Relaxed structures from a DFT study of O on P's site at the antiphase boundary on (110) in GaP (F-43m)

They can include metastable forms and reference structures, such as a clean host or a free molecule. Learned potentials proposed many of the starting structures, and made any amorphous part.

A guest at one site (Ga108OP107, charge +1), relaxed in r2SCAN:
216
Lattice="0 10.904 0 -11.5654 0 0 0 0 34.7401" pbc="T T T"
P -7.78 4.296 0.94
P -3.785 4.296 0.94
P -7.72 9.753 0.935
P -3.845 9.753 0.935
P 0 9.76 0.933
Ga -5.783 2.934 0.959
Ga -9.838 3.031 1.024
Ga -1.728 3.031 1.024
Ga -9.65 8.394 0.971
Ga -5.783 8.396 0.957
Ga -1.915 8.394 0.971
O 0 4.089 1.208
Ga 0 5.445 2.715
Ga -7.722 0.224 2.84
Ga -3.844 0.224 2.84
P -9.683 6.935 2.83
P -1.882 6.935 2.83
Ga 0 0.191 2.874
P -9.669 1.587 2.896
P -5.783 1.572 2.889
P -1.897 1.587 2.896
Ga -7.704 5.656 2.85
Ga -3.862 5.656 2.85
P -5.783 7.023 2.884
P 0 4.261 4.741
P -7.739 9.737 4.733
P -3.827 9.737 4.733
Ga -9.631 2.929 4.848
Ga -5.783 2.943 4.828
Ga -1.935 2.929 4.848
P -7.711 4.297 4.763
P -3.855 4.297 4.763
Ga -9.662 8.344 4.79
Ga -1.903 8.344 4.79
Ga -5.783 8.41 4.81
P 0 9.726 4.764
P -9.635 1.475 6.735
P -5.783 1.47 6.713
P -1.93 1.475 6.735
Ga 0 5.529 6.741
P -9.636 6.929 6.718
P -1.93 6.929 6.718
P -5.783 6.954 6.719
Ga -7.716 0.057 6.758
Ga -3.85 0.057 6.758
Ga 0 0.067 6.773
Ga -7.702 5.531 6.77
Ga -3.864 5.531 6.77
P -5.783 2.562 8.647
Ga -7.704 3.982 8.62
Ga -3.861 3.982 8.62
Ga 0 3.979 8.605
P -9.639 8.025 8.648
P -1.927 8.025 8.648
Ga -7.709 9.433 8.622
Ga -3.856 9.433 8.622
Ga 0 9.433 8.626
P -9.636 2.576 8.658
P -1.93 2.576 8.658
P -5.783 8.028 8.659
Ga -9.638 1.129 10.576
Ga -5.783 1.125 10.571
Ga -1.927 1.129 10.576
P -7.709 5.221 10.619
P -3.856 5.221 10.619
P 0 5.223 10.605
Ga -9.637 6.578 10.567
Ga -5.783 6.578 10.574
Ga -1.929 6.578 10.567
P -7.712 10.676 10.618
P -3.853 10.676 10.618
P 0 10.677 10.621
P -9.638 2.512 12.5
P -5.783 2.51 12.497
P -1.927 2.512 12.5
Ga -7.71 3.872 12.542
Ga -3.856 3.872 12.542
Ga 0 3.874 12.533
P -9.638 7.961 12.495
P -5.783 7.963 12.499
P -1.927 7.961 12.495
Ga -7.711 9.324 12.539
Ga -3.854 9.324 12.539
Ga 0 9.324 12.541
Ga -9.639 1.15 14.443
Ga -5.783 1.149 14.441
Ga -1.927 1.15 14.443
Ga -9.638 6.601 14.44
Ga -5.783 6.602 14.442
Ga -1.928 6.601 14.44
P -7.71 5.24 14.456
P -3.856 5.24 14.456
P 0 5.24 14.451
P -7.711 10.692 14.454
P -3.855 10.692 14.454
P 0 10.691 14.456
P -9.638 2.517 16.377
P -5.783 2.516 16.376
P -1.928 2.517 16.377
Ga -7.71 3.88 16.378
Ga -3.855 3.88 16.378
Ga 0 3.88 16.375
P -9.638 7.968 16.375
P -5.783 7.969 16.377
P -1.928 7.968 16.375
Ga -7.711 9.332 16.378
Ga -3.855 9.332 16.378
Ga 0 9.331 16.378
Ga -9.638 1.157 18.315
Ga -5.783 1.156 18.314
Ga -1.927 1.157 18.315
P -7.71 5.247 18.297
P -3.855 5.247 18.297
P 0 5.247 18.296
Ga -9.638 6.608 18.313
Ga -5.783 6.609 18.314
Ga -1.928 6.608 18.313
P -7.711 10.699 18.297
P -3.855 10.699 18.297
P 0 10.699 18.297
Ga -7.71 3.887 20.215
Ga -3.855 3.887 20.215
Ga 0 3.887 20.216
Ga -7.711 9.339 20.215
Ga -3.855 9.339 20.215
Ga 0 9.339 20.215
P -9.638 2.525 20.255
P -5.783 2.525 20.254
P -1.928 2.525 20.255
P -9.638 7.976 20.254
P -5.783 7.977 20.255
P -1.927 7.976 20.254
P -7.71 5.245 22.134
P -3.855 5.245 22.134
P 0 5.245 22.136
P -7.711 10.696 22.135
P -3.855 10.696 22.135
P 0 10.697 22.134
Ga -9.638 1.148 22.185
Ga -5.783 1.148 22.184
Ga -1.928 1.148 22.185
Ga -9.638 6.6 22.184
Ga -5.783 6.601 22.185
Ga -1.928 6.6 22.184
P -9.637 2.602 24.102
P -5.783 2.601 24.099
P -1.929 2.602 24.102
Ga -7.709 4.01 24.134
Ga -3.856 4.01 24.134
Ga 0 4.007 24.136
P -9.638 8.054 24.099
P -5.783 8.055 24.102
P -1.927 8.054 24.099
Ga -7.71 9.463 24.136
Ga -3.855 9.463 24.136
Ga 0 9.463 24.134
Ga -7.71 0.106 25.99
Ga -3.855 0.106 25.99
Ga 0 0.108 25.988
P -9.637 1.516 26.037
P -5.783 1.515 26.033
P -1.928 1.516 26.037
Ga -7.709 5.557 25.987
Ga -3.857 5.557 25.987
Ga 0 5.558 25.989
P -9.637 6.966 26.032
P -5.783 6.968 26.036
P -1.928 6.966 26.032
Ga -9.632 2.969 27.944
Ga -5.783 2.966 27.938
Ga -1.934 2.969 27.944
Ga -9.637 8.422 27.931
Ga -5.783 8.42 27.941
Ga -1.928 8.422 27.931
P -7.706 4.328 28
P -3.859 4.328 28
P 0 4.319 28
P -7.711 9.776 28
P -3.855 9.776 28
P 0 9.776 27.996
Ga -7.711 0.222 29.914
Ga -3.855 0.222 29.914
Ga 0 0.226 29.907
P -9.638 1.587 29.884
P -5.783 1.583 29.876
P -1.928 1.587 29.884
Ga -7.701 5.683 29.911
Ga -3.865 5.683 29.911
Ga 0 5.697 29.892
P -9.631 7.045 29.875
P -1.934 7.045 29.875
P -5.783 7.062 29.895
Ga -9.616 2.941 31.821
Ga -5.783 2.939 31.812
Ga -1.949 2.941 31.821
P -7.704 4.311 31.829
P -3.862 4.311 31.829
P 0 4.283 31.819
Ga -9.633 8.422 31.793
Ga -5.783 8.424 31.842
Ga -1.932 8.422 31.793
P 0 9.77 31.834
P -7.719 9.796 31.865
P -3.846 9.796 31.865
Ga 0 5.856 33.494
Ga 0 0.222 33.752
Ga -7.739 0.263 33.796
Ga -3.826 0.263 33.796
P -5.783 1.591 33.762
P -9.694 1.652 33.805
P -1.871 1.652 33.805
Ga -7.696 5.644 33.757
Ga -3.869 5.644 33.757
P -9.607 7.045 33.761
P -5.783 7.031 33.765
P -1.959 7.045 33.761

A guest at one site (Ga108OP107, charge +1), relaxed in r2SCAN:
216
Lattice="0 10.904 0 -11.5654 0 0 0 0 34.7401" pbc="T T T"
Ga -1.785 3.136 0.945
P -7.653 4.318 0.934
P -3.826 4.33 0.932
O -0.316 4.516 0.931
P -11.564 9.733 0.932
P -7.709 9.738 0.932
P -3.851 9.768 0.933
Ga -9.311 2.717 0.953
Ga -5.716 2.909 0.95
Ga -9.632 8.372 0.95
Ga -5.774 8.39 0.95
Ga -1.946 8.394 0.951
Ga -0.082 5.552 2.641
Ga -0.009 0.198 2.833
Ga -3.806 0.254 2.822
P -1.864 1.653 2.836
P -9.696 6.945 2.826
Ga -7.669 0.181 2.851
P -9.63 1.549 2.916
P -5.762 1.573 2.892
Ga -7.718 5.663 2.872
Ga -3.879 5.67 2.859
P -5.797 7.033 2.888
P -1.939 7.004 2.858
P -0.003 4.289 4.654
P -3.825 9.779 4.731
Ga -5.771 2.948 4.83
Ga -1.923 2.942 4.823
Ga -9.628 2.966 4.832
P -7.699 4.305 4.77
P -3.849 4.305 4.763
Ga -9.669 8.356 4.78
Ga -5.766 8.423 4.811
Ga -1.914 8.39 4.804
P -7.73 9.73 4.751
P -11.564 9.758 4.75
P -9.639 1.499 6.718
P -5.783 1.485 6.718
P -1.926 1.494 6.721
Ga 0 5.533 6.692
P -9.637 6.942 6.707
P -1.925 6.948 6.71
P -5.772 6.967 6.718
Ga -11.564 0.084 6.766
Ga -7.719 0.078 6.759
Ga -3.848 0.08 6.76
Ga -3.855 5.543 6.769
Ga -7.697 5.552 6.772
P -9.634 2.592 8.647
P -5.781 2.58 8.65
P -1.925 2.588 8.648
Ga -11.564 3.994 8.578
Ga -7.701 3.999 8.621
Ga -3.856 3.995 8.62
P -9.639 8.033 8.641
P -1.921 8.035 8.646
Ga -11.562 9.445 8.62
Ga -7.711 9.445 8.619
Ga -3.85 9.446 8.618
P -5.779 8.043 8.656
Ga -9.636 1.14 10.57
Ga -5.78 1.134 10.572
Ga -1.924 1.139 10.571
P -11.563 5.231 10.588
P -7.707 5.233 10.621
P -3.854 5.232 10.619
Ga -9.636 6.587 10.565
Ga -5.78 6.59 10.574
Ga -1.925 6.587 10.566
P -11.562 10.685 10.617
P -7.71 10.684 10.616
P -3.85 10.685 10.616
P -9.636 2.518 12.497
P -5.78 2.515 12.499
P -1.925 2.518 12.497
Ga -11.563 3.881 12.523
Ga -7.707 3.879 12.543
Ga -3.853 3.879 12.542
P -9.636 7.967 12.495
P -5.78 7.971 12.5
P -1.924 7.967 12.495
Ga -11.563 9.331 12.54
Ga -7.71 9.331 12.54
Ga -3.851 9.331 12.539
Ga -9.637 1.153 14.443
Ga -5.78 1.151 14.444
Ga -1.924 1.153 14.443
P -11.563 5.241 14.447
Ga -9.636 6.604 14.441
Ga -5.78 6.605 14.444
Ga -1.925 6.604 14.442
P -7.708 5.243 14.458
P -3.853 5.243 14.458
P -11.563 10.694 14.457
P -7.709 10.694 14.457
P -3.851 10.694 14.456
P -9.636 2.516 16.379
P -5.781 2.515 16.38
P -1.925 2.516 16.379
Ga -11.563 3.88 16.377
Ga -7.708 3.879 16.382
Ga -3.853 3.879 16.381
P -9.636 7.966 16.379
P -5.78 7.968 16.38
P -1.925 7.966 16.379
Ga -11.563 9.331 16.381
Ga -7.709 9.331 16.381
Ga -3.852 9.331 16.381
Ga -9.636 1.153 18.319
Ga -5.781 1.152 18.319
Ga -1.925 1.153 18.319
P -11.563 5.241 18.303
P -7.708 5.242 18.303
P -3.853 5.242 18.303
Ga -9.636 6.604 18.319
Ga -5.781 6.605 18.319
Ga -1.925 6.604 18.319
P -11.563 10.694 18.303
P -7.709 10.694 18.303
P -3.852 10.694 18.303
Ga -11.563 3.88 20.227
Ga -7.708 3.879 20.222
Ga -3.853 3.879 20.222
Ga -11.563 9.331 20.222
Ga -7.709 9.331 20.222
Ga -3.852 9.331 20.222
P -9.636 2.517 20.262
P -5.781 2.516 20.262
P -1.925 2.517 20.262
P -9.636 7.967 20.262
P -5.781 7.969 20.261
P -1.925 7.967 20.262
P -7.708 5.233 22.142
P -3.853 5.233 22.142
P -11.563 10.683 22.143
P -7.709 10.684 22.144
P -3.852 10.684 22.143
Ga -9.637 1.137 22.194
Ga -5.781 1.135 22.193
Ga -1.925 1.137 22.193
P -11.563 5.232 22.153
Ga -9.636 6.588 22.195
Ga -5.781 6.59 22.192
Ga -1.925 6.589 22.195
P -9.636 2.588 24.112
P -5.781 2.585 24.11
P -1.925 2.588 24.111
Ga -7.707 3.996 24.143
Ga -3.854 3.996 24.143
P -9.637 8.036 24.115
P -5.781 8.041 24.109
P -1.924 8.037 24.114
Ga -11.563 9.447 24.146
Ga -7.71 9.447 24.146
Ga -3.851 9.448 24.146
Ga -11.563 3.995 24.159
Ga -11.563 0.09 25.999
Ga -7.711 0.088 26.002
Ga -3.85 0.089 26.001
P -9.637 1.501 26.046
P -5.781 1.495 26.043
P -1.924 1.501 26.045
Ga -11.564 5.534 26.028
Ga -7.707 5.539 25.998
Ga -3.855 5.538 25.999
P -9.636 6.946 26.049
P -1.926 6.946 26.048
P -5.781 6.951 26.042
Ga -5.78 8.403 27.947
Ga -5.782 2.942 27.951
Ga -1.925 2.95 27.953
Ga -9.636 2.953 27.954
P -7.705 4.306 28.009
P -3.856 4.302 28.008
Ga -9.64 8.396 27.956
Ga -1.922 8.396 27.953
P -11.563 9.755 28.008
P -7.713 9.753 28.01
P -3.849 9.754 28.01
P 0.001 4.306 28.054
Ga -7.72 0.193 29.927
Ga -3.849 0.198 29.925
Ga 0.001 0.201 29.92
P -9.64 1.569 29.892
P -5.785 1.552 29.889
P -1.925 1.565 29.887
Ga -7.701 5.668 29.916
Ga -3.854 5.658 29.917
P -9.639 7.015 29.901
P -5.773 7.033 29.891
P -1.924 7.018 29.897
Ga 0.001 5.657 29.987
Ga -5.772 2.931 31.806
Ga -1.922 2.928 31.813
Ga -9.63 2.952 31.807
P -7.699 4.295 31.832
P -3.85 4.294 31.838
Ga -5.769 8.402 31.826
Ga -1.916 8.372 31.831
P -0.004 4.287 31.949
Ga -9.67 8.338 31.857
P -7.731 9.717 31.851
P 0.001 9.745 31.852
P -3.828 9.764 31.868
P -9.629 1.552 33.729
Ga -7.719 5.661 33.733
Ga -3.881 5.669 33.744
Ga -7.669 0.181 33.751
Ga -0.008 0.197 33.769
Ga -3.808 0.25 33.78
P -5.762 1.573 33.75
P -1.864 1.651 33.801
P -9.695 6.944 33.819
P -5.799 7.032 33.756
P -1.943 7.007 33.786
Ga -0.085 5.558 33.965

A guest at one site (Ga108OP107, charge +1), relaxed in r2SCAN:
216
Lattice="0 10.904 0 -11.5654 0 0 0 0 34.7401" pbc="T T T"
O 0 4.077 0.648
Ga -5.783 2.93 0.937
Ga -9.839 3.028 0.865
Ga -1.726 3.028 0.865
P -7.781 4.292 0.923
P -3.784 4.292 0.923
Ga -9.65 8.387 0.929
Ga -5.783 8.389 0.941
Ga -1.915 8.387 0.929
P -7.72 9.746 0.928
P -3.846 9.746 0.928
P 0 9.754 0.93
Ga 0 0.218 2.847
Ga -7.739 0.263 2.801
Ga -3.826 0.263 2.801
P -9.694 1.648 2.828
P -1.872 1.648 2.828
Ga -7.697 5.641 2.844
Ga -3.868 5.641 2.844
P -5.783 1.589 2.876
P -9.604 7.046 2.888
P -5.783 7.027 2.879
P -1.961 7.046 2.888
Ga 0 5.852 3.129
P -7.718 9.814 4.733
P -3.847 9.814 4.733
Ga -9.61 2.945 4.812
Ga -1.956 2.945 4.812
Ga -5.783 2.952 4.821
P -7.704 4.317 4.77
P -3.862 4.317 4.77
P 0 4.268 4.783
Ga -9.629 8.443 4.842
Ga -5.783 8.446 4.791
Ga -1.937 8.443 4.842
P 0 9.779 4.764
P -9.636 1.509 6.723
P -5.783 1.512 6.729
P -1.929 1.509 6.723
P -9.631 6.972 6.728
P -5.783 6.993 6.71
P -1.934 6.972 6.728
Ga -7.708 0.1 6.769
Ga -3.858 0.1 6.769
Ga 0 0.104 6.777
Ga -7.699 5.565 6.771
Ga -3.867 5.565 6.771
Ga 0 5.575 6.778
Ga -7.704 4.019 8.626
Ga -3.862 4.019 8.626
Ga 0 4.002 8.626
Ga -7.709 9.463 8.626
Ga -3.857 9.463 8.626
Ga 0 9.464 8.632
P -9.633 2.607 8.651
P -5.783 2.602 8.66
P -1.932 2.607 8.651
P -9.637 8.056 8.664
P -5.783 8.056 8.658
P -1.928 8.056 8.664
Ga -9.637 1.154 10.576
Ga -5.783 1.152 10.579
Ga -1.928 1.154 10.576
P -7.71 5.246 10.628
P -3.856 5.246 10.628
P 0 5.248 10.618
Ga -9.636 6.603 10.58
Ga -5.783 6.603 10.577
Ga -1.929 6.603 10.58
P -7.711 10.701 10.623
P -3.854 10.701 10.623
P 0 10.703 10.626
P -9.637 2.528 12.504
P -5.783 2.527 12.507
P -1.928 2.528 12.504
Ga -7.709 3.889 12.549
Ga -3.856 3.889 12.549
Ga 0 3.889 12.543
P -9.638 7.981 12.506
P -5.783 7.981 12.503
P -1.927 7.981 12.506
Ga -7.711 9.343 12.545
Ga -3.855 9.343 12.545
Ga 0 9.344 12.547
Ga -9.638 1.159 14.448
Ga -5.783 1.159 14.45
Ga -1.927 1.159 14.448
Ga -9.638 6.612 14.449
Ga -5.783 6.613 14.447
Ga -1.928 6.612 14.449
P -7.71 5.251 14.463
P -3.855 5.251 14.463
P 0 5.25 14.459
P -7.711 10.702 14.462
P -3.855 10.702 14.462
P 0 10.702 14.463
P -9.638 2.519 16.383
P -5.783 2.519 16.384
P -1.928 2.519 16.383
Ga -7.71 3.883 16.385
Ga -3.855 3.883 16.385
Ga 0 3.882 16.383
P -9.638 7.971 16.384
P -5.783 7.972 16.383
P -1.927 7.971 16.384
Ga -7.711 9.334 16.384
Ga -3.855 9.334 16.384
Ga 0 9.334 16.385
Ga -9.638 1.152 18.321
Ga -5.783 1.152 18.322
Ga -1.927 1.152 18.321
P -7.71 5.242 18.305
P -3.855 5.242 18.305
P 0 5.242 18.305
Ga -9.638 6.603 18.322
Ga -5.783 6.604 18.321
Ga -1.928 6.603 18.322
P -7.711 10.694 18.305
P -3.855 10.694 18.305
P 0 10.694 18.305
Ga -7.71 3.874 20.222
Ga -3.855 3.874 20.222
Ga 0 3.875 20.225
Ga -7.711 9.326 20.222
Ga -3.855 9.326 20.222
Ga 0 9.326 20.222
P -9.638 2.513 20.262
P -5.783 2.512 20.263
P -1.927 2.513 20.262
P -9.638 7.964 20.263
P -5.783 7.965 20.261
P -1.927 7.964 20.263
P -7.71 5.225 22.142
P -3.856 5.225 22.142
P 0 5.225 22.146
P -7.711 10.676 22.143
P -3.855 10.676 22.143
P 0 10.675 22.141
Ga -9.638 1.128 22.19
Ga -5.783 1.127 22.192
Ga -1.927 1.128 22.19
Ga -9.638 6.58 22.193
Ga -5.783 6.581 22.191
Ga -1.928 6.58 22.193
P -9.638 2.576 24.104
P -5.783 2.574 24.108
P -1.927 2.576 24.104
Ga -7.71 3.983 24.14
Ga -3.856 3.983 24.14
Ga 0 3.983 24.147
P -9.638 8.025 24.111
P -5.783 8.028 24.107
P -1.927 8.025 24.111
Ga -7.711 9.435 24.143
Ga -3.854 9.435 24.143
Ga 0 9.435 24.142
Ga -7.712 0.074 25.998
Ga -3.854 0.074 25.998
Ga 0 0.076 25.994
P -9.638 1.485 26.035
P -5.783 1.48 26.039
P -1.927 1.485 26.035
Ga -7.708 5.522 25.997
Ga -3.857 5.522 25.997
Ga 0 5.522 26.01
P -9.637 6.93 26.043
P -5.783 6.933 26.037
P -1.928 6.93 26.043
Ga -9.636 2.932 27.942
Ga -1.929 2.932 27.942
Ga -9.638 8.38 27.949
Ga -5.783 8.381 27.942
Ga -1.927 8.38 27.949
Ga -5.783 2.92 27.952
P -7.706 4.285 28.005
P -3.86 4.285 28.005
P 0 4.285 28.023
P -7.711 9.734 28.002
P -3.855 9.734 28.002
P 0 9.735 27.997
Ga -7.717 0.167 29.924
Ga -3.848 0.167 29.924
Ga 0 0.176 29.91
P -9.636 1.538 29.868
P -5.783 1.53 29.891
P -1.929 1.538 29.868
Ga -7.704 5.642 29.915
Ga -3.861 5.642 29.915
Ga 0 5.644 29.941
P -9.637 6.997 29.89
P -5.783 7.015 29.888
P -1.929 6.997 29.89
Ga -9.633 2.907 31.785
Ga -5.783 2.919 31.805
Ga -1.932 2.907 31.785
P -7.711 4.279 31.835
P -3.855 4.279 31.835
Ga -9.663 8.32 31.847
Ga -1.902 8.32 31.847
Ga -5.783 8.383 31.824
P 0 9.709 31.835
P 0 4.25 31.861
P -7.738 9.716 31.865
P -3.828 9.716 31.865
Ga 0 0.185 33.726
P -9.668 1.58 33.74
P -1.897 1.58 33.74
Ga -7.704 5.649 33.75
Ga -3.862 5.649 33.75
Ga -7.72 0.215 33.76
Ga -3.845 0.215 33.76
P -5.783 1.566 33.751
P -9.683 6.927 33.813
P -1.882 6.927 33.813
P -5.783 7.016 33.757
Ga 0 5.44 33.893

A guest at one site (Ga108OP107, charge +1), relaxed in r2SCAN:
216
Lattice="0 10.904 0 -11.5654 0 0 0 0 34.7401" pbc="T T T"
P -7.71 4.297 0.937
P -3.855 4.298 0.939
P 0 4.297 0.937
P -7.71 9.75 0.94
P -3.855 9.749 0.938
P 0 9.75 0.94
Ga -9.638 2.936 0.955
Ga -5.783 2.936 0.954
Ga -1.928 2.936 0.954
Ga -9.638 8.389 0.953
Ga -5.783 8.388 0.954
Ga -1.928 8.388 0.954
Ga -7.71 0.214 2.856
Ga -3.855 0.213 2.853
Ga 0 0.214 2.856
P -9.638 1.575 2.898
P -5.783 1.575 2.895
P -1.928 1.575 2.895
Ga -7.711 5.666 2.851
Ga -3.855 5.667 2.854
Ga 0 5.666 2.851
P -9.638 7.028 2.895
P -5.783 7.028 2.896
P -1.927 7.028 2.896
Ga -9.638 2.96 4.826
Ga -5.782 2.961 4.821
Ga -1.928 2.961 4.821
P -7.711 4.315 4.77
P -3.855 4.317 4.775
P 0 4.315 4.77
Ga -9.638 8.413 4.822
Ga -5.784 8.412 4.824
Ga -1.927 8.412 4.824
P -7.711 9.769 4.778
P -3.855 9.767 4.774
P 0 9.769 4.778
P -9.638 1.515 6.748
P -5.781 1.517 6.739
P -1.93 1.517 6.739
P -9.638 6.964 6.736
P -5.784 6.965 6.74
P -1.927 6.965 6.74
Ga -7.709 0.109 6.776
Ga -3.855 0.107 6.77
Ga -0.002 0.109 6.776
Ga -7.71 5.555 6.766
Ga -3.855 5.558 6.773
Ga 0 5.555 6.766
Ga -7.709 4.013 8.619
Ga -3.855 4.025 8.633
Ga -0.002 4.013 8.619
Ga -7.711 9.468 8.63
Ga -3.855 9.469 8.622
Ga 0 9.468 8.63
P -9.638 2.608 8.681
P -5.779 2.607 8.672
P -1.932 2.607 8.672
P -9.638 8.061 8.664
P -5.783 8.062 8.669
P -1.928 8.062 8.669
Ga -9.638 1.153 10.591
Ga -5.777 1.152 10.573
Ga -1.934 1.152 10.573
P -7.709 5.265 10.617
P -3.855 5.272 10.643
P -0.002 5.264 10.617
Ga -9.638 6.619 10.569
Ga -5.789 6.628 10.583
Ga -1.922 6.627 10.583
P -7.709 10.709 10.638
P -3.855 10.69 10.638
P -0.001 10.709 10.638
P -5.783 2.53 12.509
P -1.928 2.53 12.509
P -9.638 2.562 12.522
Ga -7.705 3.905 12.512
Ga -3.855 3.893 12.535
Ga -0.006 3.905 12.512
P -9.638 8.008 12.508
P -5.81 7.999 12.539
P -1.901 7.999 12.539
Ga -3.855 9.332 12.552
Ga -11.54 9.398 12.575
Ga -7.737 9.398 12.575
Ga -5.776 1.16 14.444
Ga -1.935 1.16 14.444
P -11.538 5.236 14.447
P -7.738 5.236 14.447
Ga -9.638 6.626 14.416
P -3.855 5.247 14.463
Ga -5.792 6.598 14.453
Ga -1.919 6.598 14.453
P -3.855 10.698 14.467
P -11.519 10.79 14.521
P -7.757 10.79 14.521
Ga -9.638 1.373 14.57
O -9.638 2.749 16.048
Ga -11.363 3.785 16.29
Ga -7.913 3.785 16.29
P -5.854 2.517 16.374
P -1.856 2.517 16.374
Ga -3.855 3.88 16.372
P -9.638 7.955 16.381
P -5.795 7.966 16.38
P -1.916 7.966 16.38
Ga -11.549 9.327 16.361
Ga -7.727 9.327 16.361
Ga -3.855 9.324 16.376
P -11.505 5.152 18.245
P -7.771 5.152 18.245
Ga -5.769 1.171 18.317
Ga -1.942 1.171 18.317
P -3.855 5.222 18.293
Ga -5.815 6.545 18.272
Ga -1.895 6.545 18.272
Ga -9.638 6.586 18.319
P -7.677 10.669 18.303
P -3.855 10.689 18.292
P -0.034 10.669 18.303
Ga -9.638 0.916 18.653
Ga -7.689 3.868 20.216
Ga -3.855 3.874 20.225
Ga -0.022 3.868 20.216
P -5.79 7.913 20.226
P -1.921 7.913 20.226
Ga -7.702 9.287 20.249
Ga -3.855 9.29 20.194
Ga -0.008 9.287 20.249
P -9.638 2.525 20.304
P -5.775 2.5 20.266
P -1.935 2.5 20.266
P -9.638 7.941 20.258
P -7.71 5.213 22.132
P -3.855 5.217 22.141
P 0 5.213 22.132
P -3.855 10.638 22.121
P -7.704 10.658 22.146
P -0.007 10.658 22.146
Ga -9.638 1.094 22.24
Ga -5.773 1.109 22.198
Ga -1.938 1.109 22.198
Ga -9.638 6.568 22.202
Ga -5.783 6.571 22.195
Ga -1.928 6.571 22.195
P -9.638 2.573 24.113
P -5.779 2.563 24.1
P -1.932 2.563 24.1
Ga -7.703 3.976 24.143
Ga -3.855 3.978 24.149
Ga -0.007 3.976 24.143
P -9.638 8.019 24.105
P -5.782 8.019 24.102
P -1.928 8.019 24.102
Ga -3.855 9.429 24.146
Ga -7.709 9.426 24.159
Ga -0.002 9.426 24.159
Ga -7.709 0.073 26.008
Ga -3.855 0.072 26
Ga -0.001 0.073 26.008
P -9.638 1.48 26.042
P -5.782 1.481 26.037
P -1.929 1.481 26.037
Ga -7.709 5.523 26
Ga -3.855 5.523 26.004
Ga -0.001 5.523 26
P -9.638 6.93 26.036
P -5.782 6.931 26.035
P -1.928 6.931 26.035
Ga -9.638 2.937 27.958
Ga -5.782 2.935 27.954
Ga -1.928 2.935 27.954
P -7.71 4.29 28.001
P -3.855 4.291 28.003
P -0.001 4.29 28.001
Ga -9.638 8.385 27.954
Ga -5.783 8.386 27.953
Ga -1.928 8.386 27.953
P -7.71 9.741 28.004
P -3.855 9.742 28
P 0 9.741 28.004
Ga -7.71 0.196 29.923
Ga -3.855 0.196 29.92
Ga 0 0.196 29.923
P -9.638 1.558 29.883
P -5.783 1.558 29.881
P -1.928 1.558 29.881
Ga -7.71 5.649 29.921
Ga -3.855 5.649 29.922
Ga 0 5.649 29.921
P -9.638 7.01 29.882
P -5.783 7.01 29.881
P -1.928 7.01 29.881
Ga -9.638 2.928 31.824
Ga -5.783 2.927 31.822
Ga -1.928 2.927 31.822
P -7.71 4.289 31.837
P -3.855 4.289 31.838
P 0 4.289 31.837
Ga -9.638 8.38 31.823
Ga -5.783 8.38 31.823
Ga -1.928 8.38 31.823
P -7.71 9.741 31.839
P -3.855 9.741 31.837
P 0 9.741 31.839
Ga -7.71 0.205 33.759
Ga -3.855 0.205 33.757
Ga 0 0.205 33.759
P -9.638 1.568 33.76
P -5.783 1.568 33.758
P -1.928 1.568 33.758
Ga -7.71 5.657 33.757
Ga -3.855 5.657 33.758
Ga 0 5.657 33.757
P -9.638 7.02 33.758
P -5.783 7.02 33.758
P -1.928 7.02 33.758
